DFT results

We ran OFR2 on CaMnNiP₂ (I4̄m2, #119) and found that its DOS within ~0.4 eV of EF is 0.581 states/eV per atom.